Calculated properties

At the r2SCAN level, FeGa2Sn (space group C2221) (remark: the magnetic order is undecided) shows a net magnetization of 0.46 μB/atom.
At the r2SCAN+rVV10 level, WCr2Se5 (space group No. 147) (remark: the magnetic order is undecided) shows a net magnetization of 0.75 μB/atom.
At the r2SCAN level, YCoSn (space group P4/nmm) shows a net magnetization of 0.00 μB/atom.
At the r2SCAN+rVV10 level, Ni3GaP3 (space group Pmn21) shows a net magnetization of 0.00 μB/atom.
According to r2SCAN+U, MoNiCa2O6 (space group No. 123) has a net magnetization of 0.00 μB/atom.
At the r2SCAN level, Os7W (space group No. 187) shows a net magnetization of 0.00 μB/atom.
According to r2SCAN, WY2BaTe6 (space group No. 6) has a net magnetization of 0.00 μB/atom.
At the r2SCAN+rVV10 level, Fe2P-type dimanganese phosphide (space group No. 189) shows a net magnetization of 1.35 μB/atom.
At the r2SCAN level, MnTi2Sc (space group No. 139) shows a net magnetization of 0.01 μB/atom.
According to r2SCAN+rVV10, AlMg2NaS4 (space group No. 82) has a net magnetization of 0.00 μB/atom.
According to r2SCANh, ScY3P4 (space group No. 166) has a net magnetization of 0.00 μB/atom.
At the r2SCAN+U level, Lu4Cu4Mn3FeSc4O20 (space group P1) shows a net magnetization of 0.00 μB/atom.